LDA+SOC run on intermetallic SrTl₃, film, in (111) orientation,, about 8 Å thick, with lanthanum in place of the outermost strontium (remark: doubtful: the k-mesh, or the interpolation on it, may be too coarse) finished: N(E) within ~0.2 eV of E_F = 0.760 states/eV per atom
PBEsol run on intermetallic AgGa₃Al (P6₃mc) finished: lattice parameter along the a axis = 2.966 angstrom, c-axis lattice parameter = 22.08 angstrom, density = 6.793 g/cm^3, mean nearest-neighbor separation = 2.781 angstrom, shortest interatomic distance d_min = 2.768 angstrom
PBEsol+DMFT run on ScAgV2O7 (C2), W substituting for V, 1 in 6 finished: largest lasting magnetic moment of any d shell in the paramagnetic regime = 0.933 μ_B, max. instantaneous d moment = 1.595 μ_B
HSEsol run on AgH3NBr (P21/m) finished: computed widest band gap in the vicinity of the Fermi level = 3.518 eV, computed gap between the highest occupied and lowest unoccupied levels = 3.518 eV
BEEF-vdW run on intermetallic TiNb₂WAl₁₂ (Cmm2), Hᵢ⁰ defect, 48-atom supercell, referenced to the pure elements (remark: doubtful: it includes the strain energy of another functional's geometry) finished: defect formation energy = 0.8 eV
r2SCAN run on CoNi (R-3m), Cu substituting for Co, 12.5% Cu finished: lattice parameter along the a axis = 2.465 angstrom, c-axis lattice parameter = 24.33 angstrom, average of the 12 shortest interatomic distances from the doping site = 2.475 angstrom, ΔV_atom/V_atom = 0.592 %
PBEsol run on NbTaBiAlO₈ (P2) finished: cell volume per atom = 12 Å^3/atom
MACE-MPA-0 (machine-learned potential) run on delafossite AlAgO₂ (R-3m), Cd_Ag defect, 1 out of 7 finished: substitutional energy = -0.2 eV
BEEF-vdW run on intermetallic Ta₈Al (C2/m) finished: N(E) within ~0.4 eV of E_F = 0.975 states/eV per atom
r2SCAN run on TiCa₂GeO₆ (I4/m) finished: electron effective mass m* = 0.81 m_e
HSE06 run on ordered CdS₀.₅Se₀.₅ (Pm), Liᵢ⁰ defect, 24-atom simulation cell finished: computed widest band gap in the vicinity of the Fermi level = 1.575 eV, computed gap between the highest occupied and lowest unoccupied levels = 0.000 eV
v2-sregTM run on Ag2BrCl3 (Pm), sheet, 3 layers finished: N(E) within ~0.2 eV of E_F = 0.850 states/eV per atom
HSE06 run on intermetallic Ti₅Pt₄Pd(1 1 0) surface (P4/mmm), thickness t = 5.9 Å (remark: doubtful: it includes the strain energy of another functional's geometry) finished: specific surface energy = 2.1 J m-2
r2SCAN run on Ba5V5O14 (P-3m1), N substituting for O (2-fold site), 1 in 14 finished: N(E) within ~0.4 eV of E_F = 0.237 states/eV per atom, spin polarization near the Fermi level = 97.80 %, net spin magnetic moment per cell = 6 μ_B, maximum atom-resolved spin moment = 1.766 μ_B
SevenNet-0 (machine-learned potential) run on intermetallic MgSc₃Au₂ (P4/mmm), Mg_Sc⁰ defect (14-fold site), 54-atom supercell, referenced to the pure elements finished: defect formation energy = 0.6 eV
HSE06 run on La₂NiGaO₆ (lanthanum nickel gallium oxide) (C2/m), V_O⁰ defect (site 2 of 2), 40-atom supercell, referenced to the pure elements (remark: doubtful: it includes the strain energy of another functional's geometry) finished: defect formation energy = 1.7 eV